Simulation summary

Task: estimate the rev-vdW-DF2 result for solid Fe(tmeda)(hfac)2 (molecular solid, C2/c, 2 f.u. per primitive cell) (remark: this method missed its lab check on differences between like compounds).
Answer: Δ_subE_ZPE -2.9 kJ/mol

Task: estimate the RPBE on rescaled r2SCAN geometries result for H migration by the interstitial mechanism in Ti3SiC2 (P63/mmc) (remark: not checked against measurements).
Answer: migration barrier for 3D diffusion without ZPE correction 1.20 eV and 3D diffusion barrier with r2SCAN zero-point correction 1.35 eV

Task: estimate the TASK result for interstitial H near the Al2O3/InAs(001) interface, the InAs being In-terminated (0.9 Å into the amorphous Al2O3 from interface 2, the lower cation-terminated (001) face of InAs against Al2O3, bonded to 1 O at charge +1, bonded to 1 Al at charge -1) (remark: one site in one model; shallow levels aren't counted; includes a wider rearrangement of the stack).
Answer: sole stable charge state within the InAs band gap 1 e

Q: What does HISS give for a Sr substitutional on Hf in ordered Hf0.5Zr0.5O2 (No. 7) (μ_tot(q = 0) = 0 μB, μ_tot(q = -1) = 1 μB) (remark: one charge is never the lowest (negative U); this method missed its lab check)?
A: The acceptor level (0/-) above Ev is 1.94 eV and the acceptor level (0/-) below Ec is 4.56 eV.

Task: estimate the r²SCAN result for CdTe (F-43m) (in shear on (001) along [100], other stresses relaxed).
Answer: shear modulus G at small strain 20 GPa

Task: estimate the r2SCAN+rVV10//rev-vdW-DF2 result for the reaction CNH* → NH* + C* on Si-terminated HfSi(210) (axes b < c < a) (remark: not checked against measurements; the surface itself rearranges).
Answer: reaction energy with each species adsorbed separately -0.64 eV

Q: What does PBEsol ΔSCF on r2SCAN geometries give for an O atom (bonded to 1 Si at 1.66 Å and 3 Al at 1.96 to 2.05 Å; bonded to the added Si; 3.2 Å into the amorphous Al2O3 from the electrode's outer plane) at Si on Al's site (3.1 Å into the amorphous Al2O3 from the electrode's outer plane) in a stack of amorphous Al2O3 sandwiched between W(110) electrodes with 6.2 additional O atoms/nm² (remark: atoms' shifts narrowly missed their lab check; one small model of the interface; the stack has a lower, rebuilt form; includes a wider rearrangement of the stack; the shift's zero is unsure by a few tenths of an eV)?
A: The EB(O 1s) − ⟨EB⟩(O 1s in defect-free amorphous Al2O3, 3–5.5 Å from the metal) is 1.06 eV, the O 1s core-level shift in the initial-state approximation, referenced to the average over sites 3–5.5 Å from the metal in defect-free a-Al2O3 is 1.34 eV and the core-hole screening contribution to the O 1s binding energy shift, referenced to the average over sites 3–5.5 Å from the metal in defect-free a-Al2O3 is -0.28 eV.

Task: estimate the detailed balance with unit sticking on r2SCAN+rVV10//rev-vdW-DF2 result for AlH2(acac) adsorbed on Al/Cu-terminated η2-CuAl(001) (axes b < c < a) (acac: acetylacetonate) (remark: the same calculation in rev-vdW-DF2 missed its lab check on binding energies).
Answer: log10 of the desorption rate constant in s⁻¹ at 200 °C -10.5, log10 of the desorption rate constant in s⁻¹ at 300 °C -5.2 and log10 of the desorption rate constant in s⁻¹ at 400 °C -1.5